{"compound": "amorphous indium zinc oxide (In:Zn = 1:5 in atomic ratio) with interstitial oxygen", "system": "charge 0, as a peroxide ion, with O bonded to In at 2.16 Å, In at 2.21 Å, and O bonded to Zn at 1.97 Å, Zn at 2.00 Å", "method": "DFT-r2SCAN", "remark": "a learned potential made the glass", "length of the O-O bond [Å]": 1.491, "highest local vibrational mode frequency of the defect (harmonic, frozen host) [cm-1]": 856, "⟨q_Bader⟩ of those O atoms [e]": -0.70}
{"compound": "O interstitial in amorphous In-Ga-Zn-O (In:Ga:Zn = 3:1:1)", "system": "charge 0, as a peroxide ion, with O bonded to In at 2.26 Å, In at 2.29 Å, In at 2.31 Å, and O bonded to In at 2.27 Å, In at 2.28 Å", "method": "DFT-r2SCAN", "remark": "a learned potential made the glass", "length of the O-O bond [Å]": 1.490, "highest local vibrational mode frequency of the defect (harmonic, frozen host) [cm-1]": 835, "⟨q_Bader⟩ of those O atoms [e]": -0.71}
{"compound": "interstitial O in amorphous In-Ga-Zn oxide (In:Ga:Zn = 5:1:6)", "system": "charge 0, as a peroxide ion, with O bonded to In at 2.17 Å, Zn at 2.21 Å, In at 2.55 Å, and O bonded to In at 2.13 Å, In at 2.38 Å, In at 2.41 Å", "method": "DFT-r2SCAN", "remark": "a learned potential made the glass", "length of the O-O bond [Å]": 1.502, "highest local vibrational mode frequency of the defect (harmonic, frozen host) [cm-1]": 842, "⟨q_Bader⟩ of those O atoms [e]": -0.72}
{"compound": "interstitial O2 in amorphous InGaZnO_x (In:Ga:Zn = 2:3:1)", "system": "charge -2, as a peroxide ion, with O bonded to In at 2.09 Å, In at 2.44 Å, In at 2.47 Å, and O bonded to Ga at 1.87 Å, Ga at 2.15 Å", "method": "DFT-r2SCAN", "remark": "a learned potential made the glass", "length of the O-O bond [Å]": 1.470, "highest local vibrational mode frequency of the defect (harmonic, frozen host) [cm-1]": 883, "⟨q_Bader⟩ of those O atoms [e]": -0.70}
{"compound": "interstitial O in amorphous InGaZnO4 of low density (5.24 g/cm³)", "system": "charge 0, as a peroxide ion, with O bonded to Ga at 1.89 Å, Zn at 2.11 Å, and O bonded to Ga at 1.93 Å, Zn at 2.18 Å", "method": "DFT-r2SCAN", "remark": "a learned potential made the glass", "length of the O-O bond [Å]": 1.483, "highest local vibrational mode frequency of the defect (harmonic, frozen host) [cm-1]": 886, "⟨q_Bader⟩ of those O atoms [e]": -0.71}
{"compound": "molecular O2 interstitial defect in amorphous InGaO (In/Ga = 1/2)", "system": "q = 0, molecular O2 (S = 1), no metal–O bonds", "method": "DFT-r2SCAN", "remark": "a learned potential made the glass", "length of the O-O bond [Å]": 1.213, "highest local vibrational mode frequency of the defect (harmonic, frozen host) [cm-1]": 1532, "⟨q_Bader⟩ of those O atoms [e]": -0.07}
{"compound": "molecular O2 interstitial defect in amorphous InZnO (In/Zn = 1/3)", "system": "charge -2, as a peroxide ion, with O bonded to Zn at 1.98 Å, Zn at 2.09 Å, In at 2.58 Å, and O bonded to Zn at 2.16 Å, Zn at 2.27 Å, Zn at 2.41 Å, In at 2.42 Å", "method": "DFT-r2SCAN", "remark": "a learned potential made the glass", "length of the O-O bond [Å]": 1.507, "highest local vibrational mode frequency of the defect (harmonic, frozen host) [cm-1]": 801, "⟨q_Bader⟩ of those O atoms [e]": -0.72}
{"compound": "O interstitial in amorphous In-Ga-Zn-O (In:Ga:Zn = 1:3:2)", "system": "charge 0, as a peroxide ion, with O bonded to Zn at 2.06 Å, In at 2.16 Å, Zn at 2.17 Å, and O bonded to Zn at 1.94 Å, Zn at 1.99 Å", "method": "DFT-r2SCAN", "remark": "a learned potential made the glass", "length of the O-O bond [Å]": 1.505, "highest local vibrational mode frequency of the defect (harmonic, frozen host) [cm-1]": 869, "⟨q_Bader⟩ of those O atoms [e]": -0.71}